Crystal, Case, Method, Remark, "Infrared intensity per cell, sum of the two in-plane polarizations [km/mol]"
"AlN(10-10), with one OH on each top Al and one H on each top N", "band of the umbrella of CH3 bonded to Si (3 modes per cell) at the reacting site after the step O-H* + SiMe3(NMe2) → O-SiMe3* + HNMe2, 0.9 nm² cell", DFT (PBEsol), "not checked against measurements; the product may have lower forms; rough, from few k-points", 120